[r2SCAN meta-GGA] BaCaPd2Zn2 (#164): avg. Bader vol. (Ba) = 28.8 Å^3, avg. Bader vol. (Ca) = 13.6 Å^3, avg. Bader vol. (Pd) = 28.9 Å^3, avg. Bader vol. (Zn) = 20.6 Å^3